Boltzmann transport with scattering in proportion to the density of states (r2SCAN's bands fitted to HSE06's, with spin-orbit coupling) predicts that InGa12AlN14 [Pmm2] (temperature: 300, bands: hse06, doping: 19) has a Seebeck coefficient at 300 K and an electron concentration of 10¹⁹ cm⁻³ (scattering rate proportional to the DOS) of -82 μV K⁻¹ and a Seebeck coefficient at 300 K and a hole concentration of 10¹⁹ cm⁻³ (scattering rate proportional to the DOS) of 250 μV K⁻¹.